Calculations on orthorhombic Cu3Ni5Mn2Gd2 (space group Cmcm) with r2SCAN yield a bulk modulus of 130 GPa.
With r2SCAN, we obtain for tetragonal NbZr3Sc4N8 (space group I4/mmm) a bulk modulus of 248 GPa.
Calculations on tetragonal Os4NbLu3 (space group P4/mmm) with r2SCAN+rVV10 yield a bulk modulus of 188 GPa.
Calculations on tetragonal SnPtO4 (space group I4/m) with r2SCAN yield a bulk modulus of 60 GPa.
Calculations on tetragonal AlIr4Hf3 (space group P4/mmm) with PBEsol yield a bulk modulus of 231 GPa.
Calculations on rhombohedral Pt3Zn2O8 (space group R3m) with r2SCAN yield a bulk modulus of 82 GPa.
Calculations on Mg2CdSb2 (space group P42/nmc) with r2SCAN+rVV10 yield a bulk modulus of 42 GPa.
Calculations on monoclinic ErNaO2 (space group C2/c) with r2SCAN yield a bulk modulus of 109 GPa.
With r2SCAN+U, we obtain for NaAgCu2O4 (space group C2/m) a bulk modulus of 66 GPa.
With r2SCAN, we obtain for monoclinic Hf2LuCaN4 (space group P2/m) a bulk modulus of 210 GPa.
With r2SCAN, we obtain for tetragonal SnFeCuLiS4 (space group I-4) a bulk modulus of 57 GPa.
Calculations on Na2Cr3Hf4Si3O24 (space group P-1) with r2SCAN yield a bulk modulus of 45 GPa.
Calculations on tetragonal IrMgH2 (space group P4/mmm) with PBEsol yield a bulk modulus of 145 GPa.
Calculations on triclinic Ni3Co2Ti4ScLi3Ge5 (space group P1) with r2SCAN+rVV10 yield a bulk modulus of 146 GPa.
With r2SCAN, we obtain for Cs2LiAsO3 (space group P21/m) a bulk modulus of 24 GPa.
Calculations on triclinic In2HgO2IBr2 (space group P-1) with r2SCAN+rVV10 yield a bulk modulus of 19 GPa.
With r2SCAN, we obtain for rhombohedral CdSrO2 (space group R-3m) a bulk modulus of 116 GPa.
Calculations on hexagonal W2ScC3 (space group P63/mmc) with PBEsol yield a bulk modulus of 312 GPa.
With r2SCAN+rVV10, we obtain for monoclinic InMgCuTe3 (space group Cm) a bulk modulus of 46 GPa.
Calculations on trigonal In4S5 (space group P-3m1) with PBEsol yield a bulk modulus of 30 GPa.
With r2SCAN, we obtain for Sr2CaAlO4F (space group Fmmm) a bulk modulus of 106 GPa.
Calculations on orthorhombic PdMnO4 (space group P21212) with r2SCAN+U yield a bulk modulus of 220 GPa.
Calculations on cubic ReMo2W (space group Fm-3m) with r2SCAN yield a bulk modulus of 311 GPa.
Calculations on orthorhombic MoTiN2 (space group Pmmn) with PBEsol yield a bulk modulus of 338 GPa.